DFT results

Ru2Rh3Pt2 in C2/m / r2SCAN / elastic tensor component C44 198 GPa / elastic tensor component C55 150 GPa / elastic tensor component C66 203 GPa / elastic tensor component C15 -34.5 GPa / elastic tensor component C25 0.8 GPa / elastic tensor component C35 32.7 GPa
Mn2Hf3S8 in #12 / r2SCAN / elastic tensor component C46 1.4 GPa
La2CoO5 in #1 / r²SCAN+U / elastic tensor component C45 -2.4 GPa / elastic tensor component C46 -0.3 GPa / elastic tensor component C56 -0.2 GPa
Y3RhIr2ZnIn2 in Amm2 / r2SCAN / elastic tensor component C44 31.6 GPa / elastic tensor component C55 52.1 GPa / elastic tensor component C66 49.1 GPa
Y2FeNi in #38 / r2SCAN / elastic tensor component C11 109 GPa / elastic tensor component C12 56.1 GPa / elastic tensor component C13 48.4 GPa / elastic tensor component C22 90.9 GPa / elastic tensor component C23 61.8 GPa / elastic tensor component C33 91.3 GPa
NbCuSi2 in #129 / r2SCAN / elastic tensor component C11 314 GPa / elastic tensor component C12 126 GPa / elastic tensor component C13 106 GPa / elastic tensor component C33 266 GPa / elastic tensor component C44 129 GPa / elastic tensor component C66 141 GPa
ZrPtCuIn in #216 / r2SCAN / elastic tensor component C11 177 GPa / elastic tensor component C12 145 GPa / elastic tensor component C44 74.5 GPa
ordered BaIn0.5Al3.5 in #115 / r2SCAN / elastic tensor component C11 90.3 GPa / elastic tensor component C12 29.0 GPa / elastic tensor component C13 30.7 GPa / elastic tensor component C33 112 GPa / elastic tensor component C44 38.0 GPa / elastic tensor component C66 36.0 GPa
Ca2ZrRuO6 in #14 / r2SCAN / elastic tensor component C11 261 GPa / elastic tensor component C12 147 GPa / elastic tensor component C13 110 GPa / elastic tensor component C22 268 GPa / elastic tensor component C23 128 GPa / elastic tensor component C33 283 GPa
FeNbTe3 in P21/m / r²SCAN+rVV10 / elastic tensor component C11 37.1 GPa / elastic tensor component C12 10.2 GPa / elastic tensor component C13 14.9 GPa / elastic tensor component C22 79.1 GPa / elastic tensor component C23 15.8 GPa / elastic tensor component C33 79.4 GPa
TiTa8 in I4/mmm / r2SCAN / elastic tensor component C11 242 GPa / elastic tensor component C12 160 GPa / elastic tensor component C13 160 GPa / elastic tensor component C33 232 GPa / elastic tensor component C44 63.2 GPa / elastic tensor component C66 62.1 GPa
SrCu3Zn in #74 / r2SCAN / elastic tensor component C11 98.8 GPa / elastic tensor component C12 47.9 GPa / elastic tensor component C13 56.4 GPa / elastic tensor component C22 92.3 GPa / elastic tensor component C23 40.2 GPa / elastic tensor component C33 108 GPa